Calculated properties

first intermediate in the aqueous oxidation of the Si-Si bond of Si(OH)3-SiH3 (a cluster model of silicon) by H2O2 with HCl, 3 further explicit waters, etchant at 1 mol/L, its parts already together, multistep oxidation; at this point: adduct
functional: B3LYP-D4/C-PCM
Si-Si distance (bond to the leaving group): 2.348 Å

third transition state in the aqueous cleavage of the Si-Si bond of Si(OH)2-Si on an edge of a ten-atom cage cut from silicon and capped with H, as on a (100) face (a cluster model of silicon) by HF2⁻, 3 further explicit waters, etchant at 1 mol/L, associative path; at this point: 3 H transfers
functional: B3LYP-D4/C-PCM
Si-Si distance (bond to the leaving group): 4.163 Å
magnitude of the imaginary frequency: 1081 cm-1

the first transition state in the aqueous cleavage of the Si-Si bond of Si(SiH3)2(OH)-SiH3 (a cluster model of silicon) by HF with H3O⁺, 3 further explicit waters, etchant at 1 mol/L, its parts already together, associative path; at this point: Si-F forms and 3 H transfers
functional: B3LYP-D4/C-PCM
Si-Si distance (bond to the leaving group): 2.412 Å
magnitude of the imaginary frequency: 515 cm-1
Si-F distance (forming bond): 2.018 Å
angle between the forming bond and the bond to the leaving group: 178 degrees

TS for gas-phase activation of Si2H6 by Co(CO)2(NO) via oxidative addition to form Co(SiH3)2(CO)2(NO), step 2 of 2 on the singlet surface
functional: ωB97X-D3(BJ)
remark: spin-contaminated
Si-Si distance (bond that the reaction breaks): 3.67 Å
Si-Si Mayer bond order (bond that the reaction breaks): 0.00
Co-Si distance (shorter bond that the reaction forms): 2.27 Å
Co-Si Mayer bond order (shorter bond that the reaction forms): 0.71
Co-Si distance (longer bond that the reaction forms): 2.31 Å
Co-Si Mayer bond order (longer bond that the reaction forms): 0.69

third transition state in the aqueous cleavage of the Si-Si bond of Si(SiH3)F2-SiH3 (a cluster model of silicon) by water (helped by ethylenediamine), 3 further explicit waters, etchant at 1 mol/L, associative path; at this point: Si-Si breaks
functional: B3LYP-D4/C-PCM
Si-Si distance (bond to the leaving group): 2.902 Å
magnitude of the imaginary frequency: 98 cm-1

first transition state in the aqueous cleavage of the Si-Si bond of Si(SiH3)F2-SiH3 (a cluster model of silicon) by water (helped by H3PO4), 3 further explicit waters, etchant at 1 mol/L, associative path; at this point: Si-O forms and H transfer
functional: B3LYP-D4/C-PCM
Si-Si distance (bond to the leaving group): 2.350 Å
magnitude of the imaginary frequency: 654 cm-1
Si-O distance (forming bond): 2.097 Å
angle between the forming bond and the bond to the leaving group: 87 degrees

the third transition state in the aqueous oxidation of the Si-Si bond of SiH2(OH)-SiH3 (a cluster model of silicon) by H2O2, 3 further explicit waters, etchant at 1 mol/L, multistep oxidation; at this point: Si-O forms, Si-Si breaks, O-O breaks and H transfer
functional: B3LYP-D4/C-PCM
Si-Si distance (bond to the leaving group): 2.461 Å
magnitude of the imaginary frequency: 446 cm-1

the second intermediate in the aqueous cleavage of the Si-Si bond of Si(SiH3)2(OH)-SiH3 (a cluster model of silicon) by OH⁻ with N(CH3)4⁺, 3 further explicit waters, etchant at 1 mol/L, its parts already together, associative path; at this point: with the bond broken and a new group on the center
functional: B3LYP-D4/C-PCM
Si-Si distance (bond to the leaving group): 4.091 Å

third transition state in the aqueous cleavage of the Si-Si bond of Si(SiH3)(OH)2-SiH3 (a cluster model of silicon) by F⁻ with NH4⁺, 3 further explicit waters, etchant at 1 mol/L, its parts already together, associative path; at this point: H transfer
functional: B3LYP-D4/C-PCM
Si-Si distance (bond to the leaving group): 4.086 Å
magnitude of the imaginary frequency: 864 cm-1

first transition state in the aqueous cleavage of the Si-Si bond of SiH2(OH)-Si(SiH3)2GeH3 (a cluster model of SiGe) by HF, 3 further explicit waters, etchant at 1 mol/L, associative path; at this point: Si-F forms and 2 H transfers
functional: B3LYP-D4/C-PCM
Si-Si distance (bond to the leaving group): 2.369 Å
magnitude of the imaginary frequency: 532 cm-1
Si-F distance (forming bond): 1.949 Å
angle between the forming bond and the bond to the leaving group: 86 degrees

first intermediate in the aqueous cleavage of the Si-Si bond of SiH3-SiH3 (a cluster model of silicon) by HO2⁻ (keeping its O-O bond), 3 further explicit waters, etchant at 1 mol/L, associative path; at this point: adduct
functional: B3LYP-D4/C-PCM
Si-Si distance (bond to the leaving group): 2.351 Å
Si-O distance (new bond): 1.964 Å
angle between the new bond and the bond to the leaving group: 94 degrees

SiH2(OH)-Si(GeH3)3 dissolved in water, starting species, no attack yet on the dash-marked bond
functional: B3LYP-D4/C-PCM
Si-Si distance (bond to the leaving group): 2.341 Å

the first intermediate in the aqueous oxidation of the Si-Si bond of SiH2(OH)-Si(SiH3)(GeH3)2 (a cluster model of SiGe) by H2O2, 3 further explicit waters, etchant at 1 mol/L, multistep oxidation; at this point: adduct
functional: B3LYP-D4/C-PCM
Si-Si distance (bond to the leaving group): 2.392 Å

gas-phase silylation reaction SiH2I2 + Si2H6 → SiH3SiHI2 + SiH4
functional: ωB97X-D3(BJ)
Si-Si distance (new bond in the first product): 2.32 Å
Si-Si Mayer bond order (new bond in the first product): 0.93
Hirshfeld charge on the Si at the reaction site in the first product: 0.16 e
Si-H distance (new bond in the second product): 1.48 Å
Si-H Mayer bond order (new bond in the second product): 0.96
Hirshfeld charge on the Si in the second product: 0.29 e

first intermediate in the aqueous cleavage of the Si-Si bond of SiH(OSiH3)2-SiH3 (a cluster model of silicon's native oxide) by water, 3 further explicit waters, in pure water, associative path; at this point: adduct
functional: B3LYP-D4/C-PCM
Si-Si distance (bond to the leaving group): 2.351 Å

second intermediate in the aqueous cleavage of the Si-Si bond of SiH2(OH)-SiH3 (a cluster model of silicon) by HF, 3 further explicit waters, etchant at 1 mol/L, associative path; at this point: with the bond broken and a new group on the center
functional: B3LYP-D4/C-PCM
Si-Si distance (bond to the leaving group): 4.166 Å
Si-F distance (new bond): 1.641 Å
angle between the new bond and the bond to the leaving group: 95 degrees

intermediate in the aqueous cleavage of the Si-Si bond of Si(SiH3)(CH3)(OH)-SiH3 (a cluster model of silicon with carbon) by water, 3 further explicit waters, in pure water, direct path with no adduct; at this point: with the bond broken and a new group on the center
functional: B3LYP-D4/C-PCM
Si-Si distance (bond to the leaving group): 4.168 Å

second intermediate in the aqueous cleavage of the Si-Si bond of SiH2(OH)-SiH(SiH3)2 (a cluster model of silicon) by HF2⁻, 3 further explicit waters, etchant at 1 mol/L, associative path; at this point: with the bond broken and a new group on the center
functional: B3LYP-D4/C-PCM
Si-Si distance (bond to the leaving group): 4.060 Å
Si-F distance (new bond): 1.631 Å
angle between the new bond and the bond to the leaving group: 165 degrees

intermediate in the aqueous cleavage of the Si-Si bond of SiH(OH)2-SiH3 (a cluster model of silicon) by water, 3 further explicit waters, in pure water, direct path with no adduct; at this point: with the bond broken and a new group on the center
functional: B3LYP-D4/C-PCM
Si-Si distance (bond to the leaving group): 3.960 Å

first intermediate in the aqueous cleavage of the Si-Si bond of Si(SiH3)2(OH)-SiH3 (a cluster model of silicon) by F⁻, no further explicit waters, etchant at 1 mol/L, associative path; at this point: adduct
functional: B3LYP-D4/C-PCM
Si-Si distance (bond to the leaving group): 2.356 Å
Si-F distance (new bond): 1.790 Å
angle between the new bond and the bond to the leaving group: 92 degrees

first transition state in the aqueous oxidation of the Si-Si bond of SiH2(OH)-SiH2CH3 (a cluster model of carbon-doped silicon) by HO2⁻, 3 further explicit waters, etchant at 1 mol/L, multistep oxidation; at this point: Si-O forms
functional: B3LYP-D4/C-PCM
Si-Si distance (bond to the leaving group): 2.343 Å
magnitude of the imaginary frequency: 64 cm-1
Si-O distance (forming bond): 2.271 Å
angle between the forming bond and the bond to the leaving group: 81 degrees

first transition state in the aqueous cleavage of the Si-Si bond of Si(SiH3)(CH3)(OH)-SiH3 (a cluster model of silicon with carbon) by OH⁻, 3 further explicit waters, etchant at 1 mol/L, associative path; at this point: Si-O forms and H transfer
functional: B3LYP-D4/C-PCM
Si-Si distance (bond to the leaving group): 2.352 Å
magnitude of the imaginary frequency: 810 cm-1
Si-O distance (forming bond): 2.899 Å
angle between the forming bond and the bond to the leaving group: 71 degrees

the transition state of the gas-phase oxidative addition Ir(CH2CHCH2)(CO)2 + Si2H6 → Ir(CH2CHCH2)(SiH3)2(CO)2, singlet path
functional: ωB97X-D3(BJ)
Si-Si distance (breaking bond): 2.37 Å
Si-Si Mayer bond order (breaking bond): 0.92
Ir-Si distance (shorter forming bond): 2.91 Å
Ir-Si Mayer bond order (shorter forming bond): 0.16
Ir-Si distance (longer forming bond): 2.98 Å
Ir-Si Mayer bond order (longer forming bond): 0.12

the intermediate in the aqueous oxidation of the Si-Si bond of Si(OH)-Si under the dimer of a nine-atom cage cut from Si(100) and capped with H (a cluster model of silicon) by H2O2, 3 further explicit waters, etchant at 1 mol/L, multistep oxidation; at this point: adduct
functional: B3LYP-D4/C-PCM
Si-Si distance (bond to the leaving group): 2.384 Å